{"formula": "TiMoN2(11-20) slab", "sg": "P-6m2", "case": "8.6 Å slab", "xc": "PET-OMAD-S (machine-learned potential)", "surface energy γ [J/m2]": 2.27}
{"formula": "AlSb(110) slab", "case": "13.1 Å slab", "xc": "GGA-PBEsol", "surface energy γ [J/m2]": 0.64}
{"formula": "Ti3CoPd2Ge3", "sg": "Amm2", "xc": "GGA-PBE", "remark": "doubtful: it includes the strain energy of another functional's geometry", "alloy formation enthalpy from the P31m parent compounds TiPdGe and TiCoGe [meV atom⁻¹]": 9.900}
{"formula": "C", "sg": "Fd-3m", "case": "Al_C center, on 1 of 32 sublattice sites", "xc": "r²SCAN", "substitution energy [eV]": 7.06}
{"formula": "ZnSnO3(001) slab", "sg": "C2/m", "case": "22.9 Å slab", "xc": "PBE0+D3(BJ)", "E_vac − E_VBM [eV]": 9.17}
{"formula": "ordered Cd0.5Zn0.5S(11-20) slab", "sg": "P3m1", "case": "5.9 Å slab", "xc": "PBE+D3", "E_vac − E_VBM [eV]": 6.15}
{"formula": "Ba3P4(010) slab", "sg": "Fdd2", "case": "18.3 Å slab", "xc": "GGA-PBE", "EA [eV]": 2.39}
{"formula": "D022 VNi3", "sg": "I4/mmm", "xc": "WC", "DOS within ~0.2 eV of EF [states/eV per atom]": 0.694, "mean magnitude of the group velocity on the Fermi surface [10⁵ m/s]": 2.634}
{"formula": "BAlN2", "case": "(11-20) film, about 9 Å thick (on the ordered crystal's own axes), with In for the outermost Al", "xc": "optB88-vdW", "computed minimum vertical band gap [eV]": 0.868}
{"formula": "ordered W0.5Mo0.5S2", "case": "2D slab, biaxial strain ε∥ = +2%", "xc": "GGA-PBE", "unit cell dimension a [Å]": 3.249, "unit-cell parameter b [Å]": 5.629, "thickness d from the bottommost to the topmost atom [Å]": 3.094}
{"formula": "ordered CdS0.125Se0.125Te0.75", "sg": "Pmm2", "case": "neutral V_Te center (site 3 of 3), 32-site supercell", "xc": "GGA-PBE", "mean outward relaxation of the nearest neighbours around the defect [Å]": -0.129, "maximum change in position of a host atom [Å]": 0.883}
{"formula": "CuCd2ScS4", "sg": "I-42m", "xc": "PET-OMat-S+D3(BJ) (machine-learned potential)", "formation energy [eV/atom]": -0.93}
{"formula": "TiNbGe4(110) slab", "sg": "F222", "case": "8.6 Å slab", "xc": "DFT-LDA", "electron work function [eV]": 4.34}
{"formula": "NiCo2S4", "sg": "I4_1/amd", "case": "Ge_Co center, on 1 of 8 sublattice sites", "xc": "PET-OMat-S (machine-learned potential)", "substitution energy [eV]": 0.55}
{"formula": "InP", "sg": "P4/nmm", "xc": "DFT-LDA", "mean magnitude of the group velocity on the Fermi surface [10⁵ m/s]": 3.888}
{"formula": "wurtzite AlP", "sg": "P63mc", "case": "(10-10) surface, 6.7 Å film", "expt.": "bulk AlP (F-43m): smallest direct gap = 3.6 eV (298 K)", "xc": "HSE", "computed minimum vertical band gap [eV]": 2.908}